Computed values

## TaGe₂ (tantalum digermanide), film, in (0001) orientation,, approximately 11 Å thick, with Al on the outermost Ge sites
DFT (PBE) results
work function: 4.4 eV